| crystal | space group | case | method | result |
|---|---|---|---|---|
| Sc2ZrZn | P4/mmm | (110) surface, 9.0 Å film | r²SCAN | mean distance to the closest neighbouring atom 2.863 Å; z_max − z_min of the slab's atomic positions 6.803 Å; minimum distance between any two atoms 2.809 Å |
| ErAgTe2 | P-421m | (001) surface, 9.4 Å film | GGA-PBEsol | mean distance to the closest neighbouring atom 2.880 Å; z_max − z_min of the slab's atomic positions 7.556 Å; minimum distance between any two atoms 2.841 Å |
| ScBi2SbSe6 | Cm | sheet, 1 layer | HSE06+D3 | mean distance to the closest neighbouring atom 2.743 Å; thickness t measured between outermost atomic centres 6.789 Å; unit-cell parameter a 4.009 Å; b-axis lattice constant 7.042 Å |
| BaTiF6 | R-3m | (11-20) surface, 3.7 Å film | HSE | mean distance to the closest neighbouring atom 1.963 Å; z_max − z_min of the slab's atomic positions 2.541 Å; minimum distance between any two atoms 1.861 Å |
| Ni3P | - | (001) film, about 10 Å thick, with Cu for the outermost Ni | GGA-PBEsol | mean distance to the closest neighbouring atom 2.229 Å; thickness t measured between outermost atomic centres 8.854 Å; minimum distance d_min from a substitution site to any atom in the rest of the slab 2.263 Å |
| L12 Pt3In | Pm-3m | (311) surface, 7.2 Å film | r²SCAN | mean distance to the closest neighbouring atom 2.716 Å; z_max − z_min of the slab's atomic positions 6.058 Å; minimum distance between any two atoms 2.688 Å |
| NiAgCu4Al2 | R3m | (11-20) surface, film thickness 6.2 Å | r²SCAN | mean distance to the closest neighbouring atom 2.472 Å; z_max − z_min of the slab's atomic positions 4.647 Å; minimum distance between any two atoms 2.418 Å |
| PtV2Se6 | C2/m | sheet, 1 layer | r²SCAN+D3(BJ) | mean distance to the closest neighbouring atom 2.478 Å; thickness t measured between outermost atomic centres 3.287 Å; unit-cell parameter a 3.444 Å; b-axis lattice constant 18.35 Å |
| Ra2CaWO6 | Fm-3m | (110) surface, film thickness 6.0 Å | r²SCAN | mean distance to the closest neighbouring atom 2.129 Å; z_max − z_min of the slab's atomic positions 5.209 Å; minimum distance between any two atoms 1.809 Å |
| Co2AgAl4 | R-3m | (11-20) surface, film thickness 5.6 Å | GGA-PBEsol | mean distance to the closest neighbouring atom 2.406 Å; z_max − z_min of the slab's atomic positions 4.463 Å; minimum distance between any two atoms 2.312 Å |
| Zr6C3O2 | C2/m | (110) surface, film thickness 14.1 Å | r²SCAN | mean distance to the closest neighbouring atom 2.217 Å; z_max − z_min of the slab's atomic positions 13.09 Å; minimum distance between any two atoms 2.108 Å |
| V3PN | Cmcm | (110) surface, film thickness 11.7 Å | r²SCAN | mean distance to the closest neighbouring atom 2.020 Å; z_max − z_min of the slab's atomic positions 10.85 Å; minimum distance between any two atoms 1.870 Å |
| Fe4Co | P-3m1 | (0001) surface, 19.2 Å film | GGA-PBEsol | mean distance to the closest neighbouring atom 2.350 Å; z_max − z_min of the slab's atomic positions 17.22 Å; minimum distance between any two atoms 2.323 Å |
| aluminum monoxycarbide | I-42d | (110) surface, film thickness 9.4 Å | HSE | mean distance to the closest neighbouring atom 1.865 Å; z_max − z_min of the slab's atomic positions 8.160 Å; minimum distance between any two atoms 1.766 Å |
| PdPtGe | P4/nmm | (100) surface, film thickness 9.6 Å | r²SCAN | mean distance to the closest neighbouring atom 2.443 Å; z_max − z_min of the slab's atomic positions 7.936 Å; minimum distance between any two atoms 2.398 Å |
| Mg2Ga | P-62m | (10-10) surface, 13.4 Å film | r²SCAN | mean distance to the closest neighbouring atom 2.805 Å; z_max − z_min of the slab's atomic positions 11.73 Å; minimum distance between any two atoms 2.753 Å |
| Au4In2SnSb | I4/mmm | (100) surface, film thickness 8.4 Å | r²SCAN | mean distance to the closest neighbouring atom 2.809 Å; z_max − z_min of the slab's atomic positions 5.845 Å; minimum distance between any two atoms 2.711 Å |
| InGa2Sn | P4/nmm | (100) surface, film thickness 4.9 Å | GGA-PBEsol | mean distance to the closest neighbouring atom 2.878 Å; z_max − z_min of the slab's atomic positions 3.103 Å; minimum distance between any two atoms 2.750 Å |
| CaNi4Sb2 | P42/mnm | (001) surface, 9.8 Å film | r²SCAN | mean distance to the closest neighbouring atom 2.529 Å; z_max − z_min of the slab's atomic positions 8.294 Å; minimum distance between any two atoms 2.417 Å |
| PbBiO2F | P21/m | (001) surface, film thickness 14.4 Å | HSE | mean distance to the closest neighbouring atom 2.321 Å; z_max − z_min of the slab's atomic positions 13.62 Å; minimum distance between any two atoms 2.229 Å |
| Ti3Pd2 | P4/mmm | (101) surface, film thickness 11.2 Å | GGA-PBEsol | mean distance to the closest neighbouring atom 2.634 Å; z_max − z_min of the slab's atomic positions 10.72 Å; minimum distance between any two atoms 2.453 Å |
| Pt2CuZn | I4/mmm | (100) surface, film thickness 4.0 Å | r²SCAN | mean distance to the closest neighbouring atom 2.614 Å; z_max − z_min of the slab's atomic positions 2.158 Å; minimum distance between any two atoms 2.610 Å |
| Ag2SnTe3 | Fdd2 | (010) surface, film thickness 20.3 Å | GGA-PBEsol | mean distance to the closest neighbouring atom 2.728 Å; z_max − z_min of the slab's atomic positions 18.52 Å; minimum distance between any two atoms 2.683 Å |
| PtNi2 | I41/amd | (001) surface, film thickness 16.5 Å | GGA-PBEsol | mean distance to the closest neighbouring atom 2.512 Å; z_max − z_min of the slab's atomic positions 14.53 Å; minimum distance between any two atoms 2.457 Å |
| Ba2As | I4/mmm | (100) surface, 12.3 Å film | GGA-PBEsol | mean distance to the closest neighbouring atom 3.298 Å; z_max − z_min of the slab's atomic positions 11.11 Å; minimum distance between any two atoms 3.102 Å |
| Ra2TlTaO6 | Fm-3m | (110) surface, film thickness 9.0 Å | HSE | mean distance to the closest neighbouring atom 2.165 Å; z_max − z_min of the slab's atomic positions 8.545 Å; minimum distance between any two atoms 1.824 Å |
| PdNi2P | - | slab model of the (010) surface, thickness t ≈ 8 Å (ordered-cell indices), Rh substitution at the outermost Pd sites | GGA-PBEsol | mean distance to the closest neighbouring atom 2.240 Å; thickness t measured between outermost atomic centres 6.812 Å; minimum distance d_min from a substitution site to any atom in the rest of the slab 2.259 Å |
| Ag4Cu | P4/nmm | (101) surface, 11.3 Å film | r²SCAN | mean distance to the closest neighbouring atom 2.695 Å; z_max − z_min of the slab's atomic positions 10.60 Å; minimum distance between any two atoms 2.432 Å |
| BaSr2Au6 | P6/mmm | (10-10) surface, 21.4 Å film | r²SCAN | mean distance to the closest neighbouring atom 2.954 Å; z_max − z_min of the slab's atomic positions 19.23 Å; minimum distance between any two atoms 2.732 Å |
| Zr2TiC2 | C2/m | (010) surface, 4.7 Å film | r²SCAN | mean distance to the closest neighbouring atom 2.163 Å; z_max − z_min of the slab's atomic positions 2.307 Å; minimum distance between any two atoms 2.077 Å |
| MgIr2In | Fm-3m | (110) surface, film thickness 4.5 Å | r²SCAN | mean distance to the closest neighbouring atom 2.642 Å; z_max − z_min of the slab's atomic positions 3.190 Å; minimum distance between any two atoms 2.583 Å |
| Ti3FeRh2 | P4/mmm | (110) surface, film thickness 4.1 Å | r²SCAN | mean distance to the closest neighbouring atom 2.462 Å; z_max − z_min of the slab's atomic positions 2.206 Å; minimum distance between any two atoms 2.363 Å |